DFT results

Ti6GeSb in Pm-3, No. 200 was studied in PBEsol, where its density of states N(E) averaged over approximately EF ± 0.2 eV equals 1.537 states/eV per atom, its isotropic shear modulus μ (Hill approximation) equals 47.03 GPa, its VRH Young's modulus equals 126.0 GPa, its C11 equals 232.5 GPa, its C12 equals 80.58 GPa and its C44 equals 33.77 GPa.